revTPSS gives orthorhombic Ga2Pt3Pd3 (space group Fmmm) (remark: doubtful) a density of states within about 0.4 eV of the Fermi energy of 0.717 states/eV per atom.

PBE+D3(BJ) predicts that the (010) surface of MgCdZn2O4 (space group Amm2) (12.0 Å film) has an electron work function of 5.37 eV.

DFT (PBEsol) gives monoclinic GeWO5 (space group Cm) a ΔH_f of -1.82 eV atom⁻¹.

Experimentally, bulk In2Ge2O7 (C2/m) has a band gap of 4.43 eV. DFT-LDA predicts that thortveitite-type indium digermanate(110) (film thickness 15.7 Å) has a calculated energy band gap of 1.47 eV.

DFT (PBEsol) predicts that WMoIrCoCu4 (space group Amm2) has a density of states within about 0.4 eV of the Fermi energy of 0.901 states/eV per atom and a mixing energy relative to WMoIrCo5 and WMoIrCu5 in the Amm2 structure of 38.00 meV/atom.

DFT (r2SCAN) predicts that monoclinic InAlB4N3P3 (space group Cm) has a density of states within about 0.4 eV of the Fermi energy of 0.113 states/eV per atom.

PET-OMat-S (machine-learned potential) gives orthorhombic NiPtCoFe (space group Pmm2) a G_H of 72.20 GPa, an E_VRH of 190.6 GPa, a Hill-averaged Poisson ratio of 0.320, a speed of sound (longitudinal, polycrystalline) of 4.703 km/s, an isotropic aggregate V_S of 2.419 km/s and a Θ_D (elastic) of 348.5 K.

DFT-LDA predicts that a neutral V_Te center (site 4 of 6) in monoclinic ordered MoS0.25Se0.25Te1.5 (space group Pm) (pure-element reservoirs, 24-atom supercell) (remark: doubtful: it includes the strain energy of another functional's geometry) has a defect formation enthalpy ΔH_f of 2.92 eV.

PET-MAD-S 1.6 (machine-learned potential) predicts that a Cu_Ag center in tetragonal Al5AgTa2 (space group P4/mmm) (substituted fraction x = 1/4) has a substitution energy E_sub of -0.86 eV.

DFT (PBEsol) predicts that a 2D form of ordered GeS0.25Te0.5Se0.25 has an average nearest-neighbor distance ⟨d_NN⟩ of 2.555 Å, a vertical height h between the lowest and highest atoms of 3.171 Å, a lattice parameter along the a axis of 8.053 Å, a unit cell dimension b of 8.235 Å, an average distance from Se to its 3 nearest neighbors of 2.598 Å and an average distance from Te to its 3 nearest neighbors of 2.797 Å.

DFT (PBEsol) predicts that a Nb_Zr center in rhombohedral WZrC2 (space group R-3m) (substituted fraction x = 1/7) has a lattice parameter along the a axis of 3.163 Å, a lattice constant c of 15.49 Å, a mean dopant–neighbour distance over the 6 closest atoms of 2.258 Å and a relative change in volume per atom of -0.911 %.

DFT (PBEsol) predicts that a neutral N_i center in tetragonal ordered Hf0.5Ti0.5N (space group P4/mmm) (32-atom simulation cell) has a density of states within about 0.4 eV of the Fermi energy of 0.353 states/eV per atom.